Simulation summary

AlNbO4 (space group P2/c) was studied in r2SCAN, where its mean bond length between the Al site and its 6 nearest neighbours equals 1.913 Å.